Computed values

crystal; space group; case; theory; result
Cs3(B12H12)Br; R-3m; (01-12) surface, ending in half a plane of Cs over 2 H; DFT (r2SCAN); outer atoms move out from slab middle (Cs) -0.34 Å
Ag2Ni2AsO6(010) slab; C2/m; AgNiO2-terminated, with AsO2 beneath; DFT (r2SCAN); "outer atoms move out from slab middle (O) -0.13 Å; outer atoms move out from slab middle (Ag) -0.16 Å; outer atoms move out from slab middle (Ni) -0.21 Å"
PtGeSeS2(20-1) slab; C2/m; Se-terminated, with Pt beneath; r2SCAN+rVV10; outer atoms move out from slab middle (Se) -0.02 Å
ZnO; F-43m; (100) surface, ending in half a plane of Zn over O; DFT (r2SCAN); outer atoms move out from slab middle (Zn) -0.65 Å
Ca5Zn3(101) slab; I4/mcm; terminated by half a layer of Ca, with Ca and Zn beneath; DFT (r2SCAN); outer atoms move out from slab middle (Ca) -0.12 Å
lithium decahydro-closo-decaborate (Li2B10H10); P6422; (10-11)-oriented surface, terminated by H (out of BH4), with half a layer of H, B, LiH, BH3 (out of BH4) and B beneath; DFT (r2SCAN); outer atoms move out from slab middle (H) 0.06 Å
RhAsS(010) slab; Pca21; S-terminated, with Rh beneath; DFT (r2SCAN); outer atoms move out from slab middle (S) -0.02 Å
Ca2MgPt2(011) slab; Immm; Ca-terminated, with Pt beneath; DFT (r2SCAN); outer atoms move out from slab middle (Ca) 0.10 Å
L21 Fe2MnSi(110) slab; -; Fe2MnSi-terminated, with Fe2MnSi beneath; DFT (r2SCAN); "outer atoms move out from slab middle (Mn) 0.07 Å; outer atoms move out from slab middle (Fe) 0.13 Å; outer atoms move out from slab middle (Si) -0.05 Å"
La2MgO4(111) slab; Cmce; O-terminated, with La, La, O and O beneath; DFT (r2SCAN); outer atoms move out from slab middle (O) 0.13 Å
InTaF6; Fm-3m; (110) surface, ending in 2 F over InTaF2; DFT (r2SCAN); outer atoms move out from slab middle (F) -0.22 Å
Cr2IrB2(010) slab; Pnnm; B-terminated, with Ir beneath; DFT (r2SCAN); outer atoms move out from slab middle (B) -0.16 Å